Simulation summary

When trimethoxy(propyl)silane adsorbed on non-crystalline Ta2O5 with 4.7 surface OH groups per square nanometer (1.27 nm² periodic slab model) is calculated with r2SCAN+rVV10 (remark: one patch of a glass that a learned potential made; the slab has a lower form), the shortest adsorbate–surface O–Ta distance (O of the adsorbate, Ta of the surface) is 2.35 Å, the shortest adsorbate–surface O–H distance (O of the adsorbate, H of the surface) is 1.84 Å, the maximum adsorption-induced Si–O bond stretching in the molecule is 4 % and the net Bader charge of the adsorbed molecule is 0.08 e.